Task: estimate the HSE result for an O atom (bonded to 2 Si at 1.62 Å with an angle of 131°; 3.5 Å from the defect's centre; 2.0 Å into the amorphous SiO2 from the interface) at a Si dangling bond (backed by three Si) with added Cl (charge 0; 0.4 Å into the Si from the interface) in a stack of SiO2/Si(001) system with nitrogen incorporation (remark: one small model of the interface).
Answer: ground-state IAO charge of O -0.91 e